{"formula": "Ni-Cu-Al compound Ni₂CuAl₃", "sg": "#65", "xc": "HISS", "remark": "without LO-TO splitting", "top zone-centre optical mode [cm⁻¹]": 346}
{"formula": "AlGa₅N₃P₃", "sg": "#8", "xc": "rVV10", "average volume per atom [Å3/atom]": 16.3}
{"formula": "V-Ga compound VGa", "sg": "#63", "xc": "GAM", "remark": "without LO-TO splitting", "top zone-centre optical mode [cm⁻¹]": 328}
{"formula": "AgMgVSO₃", "sg": "#1", "xc": "GGA-PBEsol", "lowest optical phonon frequency at Γ (imaginary shown as negative) [cm⁻¹]": 58.84}
{"formula": "barium magnesium antimonide (BaMg₂Sb₂)", "sg": "#15", "xc": "PET-OMat-S+D3(BJ) (machine-learned potential)", "structural energy difference relative to the I4/mmm form [meV atom⁻¹]": 57.63}
{"formula": "HfVSi₂O₇", "sg": "#5", "case": "external pressure of 4.5 GPa", "xc": "BEEF-vdW", "average volume per atom [Å3/atom]": 11.6}
{"formula": "potassium tantalum bismuth oxide (K₃Ta₂BiO₉)", "sg": "#164", "case": "+1.5% biaxial strain parallel to (0001)", "xc": "r²SCAN", "computed minimum direct energy gap [eV]": 1.994}
{"formula": "La-Sc-In compound LaSc₂In", "sg": "#123", "xc": "GGA-PBEsol", "calculated density [g/cm3]": 5.702, "⟨d_NN⟩ [angstrom]": 3.144, "a-axis length [angstrom]": 3.433, "unit cell dimension c [angstrom]": 8.492, "⟨d⟩ from the Sc site to its 13 NNs [angstrom]": 3.331}
{"formula": "Ba-Au-Cu-Al compound Ba₂AuCuAl₆", "sg": "#166", "xc": "r2SCAN+rVV10+SOC", "enthalpy of formation [eV per atom]": -0.29}
{"formula": "LuScGe₂O₇", "sg": "#5", "xc": "r²SCAN", "lowest optical phonon frequency at Γ (imaginary shown as negative) [cm⁻¹]": 82.22}
{"formula": "hafnium zirconium tin sulfide (HfZrSnS₆)", "sg": "#8", "case": "-1% biaxial strain parallel to (001)", "xc": "HSE06+D3(BJ)", "average volume per atom [Å3/atom]": 21.3}
{"formula": "pyrochlore lutetium titanate", "case": "uniaxial [001] strain of +0.5%", "xc": "PET-OMAD-S+D3(BJ) (machine-learned potential)", "average volume per atom [Å3/atom]": 11.2}
{"formula": "francium lithium mercury sulfide (FrLiHgS₂)", "sg": "#119", "case": "strained +0.75% in shear between [110] and [001]", "xc": "r²SCAN", "lowest optical phonon frequency at Γ (imaginary shown as negative) [cm⁻¹]": 39.05, "mean electronic dielectric constant ε_∞": 5.160, "polarization-averaged long-wavelength refractive index": 2.272}
{"formula": "CsAcSeTe", "sg": "#160", "case": "-2.4% axial strain along [0001] at fixed cross-section", "xc": "DSH", "computed minimum direct energy gap [eV]": 3.704}
{"formula": "Mg3Zn2S3Se2", "sg": "R3m", "xc": "LDA", "computed E_g [eV]": 1.85}
{"formula": "Ti-Ga-Sn compound Ti₄GaSn", "sg": "#187", "xc": "GGA-PBEsol", "near-Fermi-level density of states (DOS, window half-width ≈ 0.2 eV) [states/eV per atom]": 1.027, "Hill-averaged shear modulus G_H [GPa]": 66.20, "Hill-averaged Young's modulus [GPa]": 169.3, "elastic tensor component C11 [GPa]": 226.7, "elastic tensor component C12 [GPa]": 110.2, "elastic tensor component C13 [GPa]": 58.85}